| Crystal | Case | Functional | Remark | Result |
|---|---|---|---|---|
| clean Mo(110) | tetrakis(dimethylamido)molybdenum adsorbed, 1.12 nm² cell | transition-state theory on optB88-vdW//r2SCAN+rVV10 | not checked against measurements; the adsorbed molecule has a nearly broken bond | Arrhenius E_des for intact molecular desorption at 250 °C 3.84 eV; log10(k_des/s⁻¹) for molecular desorption at 150 °C -23.6; log10(k_des/s⁻¹) for molecular desorption at 250 °C -14.8; log10(k_des/s⁻¹) for molecular desorption at 350 °C -8.9; log10(k_des/s⁻¹) for molecular desorption at 450 °C -4.6 |
| native oxide of tungsten, modeled as amorphous WO₃ with 4.1 OH per nm² | HfCl4 adsorbed, 1.46 nm² cell | transition-state theory on rev-vdW-DF2//r2SCAN+rVV10 | not checked against measurements; one patch of a glass that a learned potential made | Arrhenius E_des for intact molecular desorption at 250 °C 0.94 eV; log10(k_des/s⁻¹) for molecular desorption at 150 °C 6.1; log10(k_des/s⁻¹) for molecular desorption at 250 °C 8.3; log10(k_des/s⁻¹) for molecular desorption at 350 °C 9.7; log10(k_des/s⁻¹) for molecular desorption at 450 °C 10.7 |
| amorphous Al2O3 with 7.2 OH per nm² | HfCl4 adsorbed on a full inhibitor layer of bis(dimethylamino)dimethylsilane (bound by SiMe2(NMe2)2 + H* → SiC4H12N* + C2H7N; 1.8 per nm²), less one molecule per cell,, 1.11 nm² cell | transition-state theory on HSE06-D3(BJ)//r2SCAN+rVV10 | not checked against measurements; one patch of a glass that a learned potential made; the slab has a lower form; with estimated vibrations | Arrhenius E_des for intact molecular desorption at 250 °C 2.77 eV; log10(k_des/s⁻¹) for molecular desorption at 150 °C -16.0; log10(k_des/s⁻¹) for molecular desorption at 250 °C -9.6; log10(k_des/s⁻¹) for molecular desorption at 350 °C -5.4 |
| clean Cu(110) | HfCl4 adsorbed, 1.08 nm² cell | transition-state theory on rev-vdW-DF2//r2SCAN+rVV10 | this method missed its lab check on desorption | Arrhenius E_des for intact molecular desorption at 250 °C 1.68 eV; log10(k_des/s⁻¹) for molecular desorption at 150 °C -2.6; log10(k_des/s⁻¹) for molecular desorption at 250 °C 1.2; log10(k_des/s⁻¹) for molecular desorption at 350 °C 3.8; log10(k_des/s⁻¹) for molecular desorption at 450 °C 5.6 |
| bare W(110) | tricarbonyl(cycloheptatriene)molybdenum adsorbed, 1.13 nm² cell | transition-state theory on r2SCAN+rVV10 | the adsorbed molecule has a nearly broken bond | Arrhenius E_des for intact molecular desorption at 250 °C 6.70 eV; log10(A_des / s⁻¹) for molecular desorption at 250 °C 21.5; log10(k_des/s⁻¹) for molecular desorption at 150 °C -58.3; log10(k_des/s⁻¹) for molecular desorption at 250 °C -43.1; log10(k_des/s⁻¹) for molecular desorption at 350 °C -32.7; log10(k_des/s⁻¹) for molecular desorption at 450 °C -25.3 |
| amorphous SiO₂ surface bearing 4.1 OH groups per nm² | methanethiol adsorbed, 1.45 nm² cell | transition-state theory on ωB97M-V//r2SCAN+rVV10 | not checked against measurements; one patch of a glass that a learned potential made; the slab has a lower form | Arrhenius E_des for intact molecular desorption at 250 °C 0.54 eV; log10(k_des/s⁻¹) for molecular desorption at 150 °C 9.1; log10(k_des/s⁻¹) for molecular desorption at 250 °C 10.4; log10(k_des/s⁻¹) for molecular desorption at 350 °C 11.2; log10(k_des/s⁻¹) for molecular desorption at 450 °C 11.8 |
| clean Ru(0001) | tetrakis(ethylmethylamido)hafnium adsorbed on a full inhibitor layer of aniline (bound by aniline → C6H6N* + ½ H2; 1.9 per nm²), 1.57 nm² cell | transition-state theory on r2SCAN+rVV10 | not checked against measurements; with estimated vibrations | Arrhenius E_des for intact molecular desorption at 250 °C 1.08 eV; log10(A_des / s⁻¹) for molecular desorption at 250 °C 20.4; log10(k_des/s⁻¹) for molecular desorption at 150 °C 7.5; log10(k_des/s⁻¹) for molecular desorption at 250 °C 10.0; log10(k_des/s⁻¹) for molecular desorption at 350 °C 11.7 |
| bare TiN(100) | RuO4 adsorbed on a full inhibitor layer of ethanethiol (bound by EtSH → C2H5S* + ½ H2; 5.0 per nm²), 1.78 nm² cell | transition-state theory on r2SCAN+rVV10 | not checked against measurements; the adsorbed precursor is ionized, so this holds only at about one per cell; with estimated vibrations | Arrhenius E_des for intact molecular desorption at 250 °C 0.61 eV; log10(A_des / s⁻¹) for molecular desorption at 250 °C 15.4; log10(k_des/s⁻¹) for molecular desorption at 150 °C 8.1; log10(k_des/s⁻¹) for molecular desorption at 250 °C 9.6; log10(k_des/s⁻¹) for molecular desorption at 350 °C 10.5 |
| amorphous Si₃N₄, surface groups: 4.3 NH₂/nm² + 4.3 NH/nm² | tetrakis(dimethylamido)hafnium adsorbed on a full inhibitor layer of butylamine (bound by BuNH2 → C4H11N*; 1.7 per nm²), 1.16 nm² cell | transition-state theory on r2SCAN+rVV10 | not checked against measurements; one patch of a glass that a learned potential made; the reference layer relaxed to a lower form; the slab has a lower form; with estimated vibrations | Arrhenius E_des for intact molecular desorption at 250 °C 1.16 eV; log10(A_des / s⁻¹) for molecular desorption at 250 °C 24.0; log10(k_des/s⁻¹) for molecular desorption at 150 °C 10.2; log10(k_des/s⁻¹) for molecular desorption at 250 °C 12.9 |
| amorphous HfO₂ surface bearing 6.7 OH groups per nm² | WCl5 adsorbed, 1.19 nm² cell | transition-state theory on optB88-vdW//r2SCAN+rVV10 | not checked against measurements; includes a rearrangement of the surface; one patch of a glass that a learned potential made | Arrhenius E_des for intact molecular desorption at 250 °C 2.72 eV; log10(k_des/s⁻¹) for molecular desorption at 150 °C -14.3; log10(k_des/s⁻¹) for molecular desorption at 250 °C -8.1; log10(k_des/s⁻¹) for molecular desorption at 350 °C -3.9; log10(k_des/s⁻¹) for molecular desorption at 450 °C -0.9 |
| hydroxylated monoclinic ZrO₂(-111) with 4.5 bridging OH nm⁻² | MoCl5 adsorbed on a full inhibitor layer of bis(dimethylamino)dimethylsilane (bound by SiMe2(NMe2)2 + H* → SiC4H12N* + C2H7N; 2.3 per nm²), less one molecule per cell,, 1.33 nm² cell | transition-state theory on optB88-vdW//r2SCAN+rVV10 | not checked against measurements; with estimated vibrations | Arrhenius E_des for intact molecular desorption at 400 °C 3.23 eV; log10(k_des/s⁻¹) for molecular desorption at 250 °C -13.4; log10(k_des/s⁻¹) for molecular desorption at 400 °C -6.5; log10(k_des/s⁻¹) for molecular desorption at 550 °C -2.1 |
| amorphous TiO2 with 4.1 OH per nm² | tetrakis(dimethylamido)titanium adsorbed on a full inhibitor layer of acetic acid (bound by AcOH + OH* → C2H3O2* + H2O; 4.1 per nm²), less one molecule per cell,, 1.46 nm² cell | transition-state theory on rev-vdW-DF2//r2SCAN+rVV10 | not checked against measurements; one patch of a glass that a learned potential made; with estimated vibrations | Arrhenius E_des for intact molecular desorption at 250 °C 0.62 eV; log10(k_des/s⁻¹) for molecular desorption at 150 °C 11.4; log10(k_des/s⁻¹) for molecular desorption at 250 °C 12.8 |